We ran HISS + one-dimensional multiphonon theory with HSE06 coupling on the N<sub>O</sub> defect in ZnGaInO<sub>4</sub> in P2/m (cation-ordered structure, O site coordinated by 2 Ga + 2 Zn (mean distance 2.03 Å), total magnetic moment 1 μB for q = 0 and 0 μB for q = -1) (remark: other routes probably dominate; near or past the s-wave limit, so it only shows fast capture; depends on where the coupling is taken; such values missed their lab check badly, and real capture can be far faster) and found that its direct nonradiative multiphonon hole capture cross section at room temperature, initial charge state -1 is 3.9e-20 cm². When R3m-phase InGaZnO<sub>4</sub> doped on the Zn site at Sb/(Sb + Zn) = 25 at.% (3.1×10²¹ Sb atoms/cm³) (host crystal with unmixed Ga and Zn layers at its undoped r2SCAN lattice constants, regularly spaced neutral dopants on sites with mirror symmetry only, without spin-orbit effects) is calculated with r2SCAN (remark: not checked against measurements; its carriers are neither clearly free nor bound; the valence band edge is ill-defined), the calculated average in-gap impurity band energy relative to the VBM is 1.22 eV, the calculated in-gap impurity band minimum (energy above the VBM) is 0.37 eV, the calculated maximum energy of the in-gap impurity band (IB), referenced to E<sub>v</sub> is 1.51 eV, the degree of filling of the impurity band in the forbidden gap is 100 %, the Sb character of the in-gap impurity band is 29 % and the contribution of the atoms neighboring Sb to the in-gap impurity band is 51 %.